Computed values

Q: What does HSE06-D3(BJ)//r2SCAN+rVV10 give for tricarbonyl(trimethylenemethane)ruthenium adsorbed on a full inhibitor layer of tris(dimethylamino)(methyl)silane (bound by SiMe(NMe2)3 + H* → SiC5H15N2* + C2H7N; 0.7 per nm²) on methylated amorphous SiO2 with 2.8 Si-CH3/nm² and 1.4 OH/nm² (model of SiOCH) (1.45 nm² periodic slab model) (remark: not checked against measurements; one patch of a glass that a learned potential made; the slab may have a lower form)?
A: The ΔE_ads for the molecularly adsorbed state (negative = stable) is -0.63 eV.